formula & space group & method & heat of formation [eV per atom] \\
\hline
Ru2MgSe5 & Pmn21 & r²SCAN+rVV10 & -0.72 \\
AgAlO2 & P31m & DFT-r2SCAN & -2.03 \\